Simulation summary

Q: What does GGA-PBEsol give for Cu5Tl3O4 (C2, No. 5)?
A: The density is 7.933 g/cm³, the mean distance to the nearest neighbour is 1.997 Å, the lattice constant a is 6.015 Å, the lattice constant b is 8.004 Å, the lattice constant c is 8.761 Å and the β of the conventional cell is 99.10 °.

Q: What does GGA-PBEsol give for CrMgBa2O6 (P4/mmm, No. 123)?
A: The density is 5.880 g/cm³, the mean distance to the nearest neighbour is 2.064 Å, the lattice constant a is 3.949 Å, the lattice constant c is 8.094 Å and the mean distance from the Mg site to its 6 nearest neighbours is 2.086 Å.

Task: estimate the GGA-PBE result for Ni2InSn (Fm-3m).
Answer: density 9.139 g/cm³, mean distance to the nearest neighbour 2.746 Å, lattice constant a 6.342 Å and mean distance from the Sn site to its 14 nearest neighbours 2.928 Å

Task: estimate the GGA-PBEsol result for B2 FeCo ((001) plane strained biaxially by -3%).
Answer: density 8.879 g/cm³, mean distance to the nearest neighbour 2.410 Å, shortest distance from Fe to its first shell of neighbours 2.410 Å, longest distance from Fe to its first shell of neighbours 2.410 Å and strain normal to the (001) plane 4.042 %
As measured, unstrained FeCo (wairauite, Pm-3m) has a density of 8.23 g/cm³ (calculated from X-ray cell).

Q: What does GGA-PBEsol give for rock-salt InAs?
A: The density is 6.976 g/cm³, the mean distance to the nearest neighbour is 2.827 Å, the lattice constant a is 5.653 Å and the mean distance from the As site to its 6 nearest neighbours is 2.827 Å.
Experimentally, InAs (zincblende, F-43m) has a density of 5.667 g/cm³.

Task: estimate the GGA-PBEsol result for Pt4SiGe3 (Pm, No. 6).
Answer: density 13.44 g/cm³, mean distance to the nearest neighbour 2.465 Å, lattice constant a 5.710 Å, lattice constant b 3.681 Å, lattice constant c 6.036 Å and β of the conventional cell 90.18 °

Q: What does GGA-PBEsol give for Sn3Cu (C2/m, No. 12)?
A: The density is 7.712 g/cm³, the mean distance to the nearest neighbour is 2.780 Å, the lattice constant a is 6.749 Å, the lattice constant b is 3.247 Å, the lattice constant c is 8.336 Å and the β of the conventional cell is 98.32 °.

Q: What does GGA-PBE give for NiLiPtFe (Pmmm, No. 47)?
A: The density is 10.45 g/cm³, the mean distance to the nearest neighbour is 2.533 Å, the lattice constant a is 3.403 Å, the lattice constant b is 3.752 Å, the lattice constant c is 3.939 Å and the mean distance from the Li site to its 12 nearest neighbours is 2.618 Å.

Q: What does GGA-PBEsol give for In2Na3F5 (I4/mmm, No. 139)?
A: The density is 4.338 g/cm³, the mean distance to the nearest neighbour is 2.298 Å, the lattice constant a is 3.367 Å, the lattice constant c is 26.57 Å and the mean distance from the In site to its 6 nearest neighbours is 2.718 Å.

Task: estimate the GGA-PBEsol result for SnZrSr2O6 (P4mm, No. 99).
Answer: density 5.812 g/cm³, mean distance to the nearest neighbour 2.205 Å, lattice constant a 4.107 Å, lattice constant c 8.148 Å and shortest distance from Sn to another atom 2.013 Å

Q: What does GGA-PBEsol give for Ti2BiKO6 (Amm2, No. 38)?
A: The density is 6.009 g/cm³, the mean distance to the nearest neighbour is 1.997 Å, the lattice constant a is 7.771 Å, the lattice constant b is 5.522 Å, the lattice constant c is 5.664 Å and the mean distance from the Ti site to its 6 nearest neighbours is 1.983 Å.
In the lab, K0.5Bi0.5TiO3 (alloy, tetragonal, P4mm) shows a density of 5.77 g/cm³ (ceramic, 298 K, X-ray density, powder XRD Rietveld).

Q: What does GGA-PBE give for Hf2TiNb2N5 (I4mm)?
A: The density is 10.00 g/cm³, the mean distance to the nearest neighbour is 2.178 Å, the lattice constant a is 3.137 Å, the lattice constant c is 22.29 Å and the mean distance from the Ti site to its 6 nearest neighbours is 2.214 Å.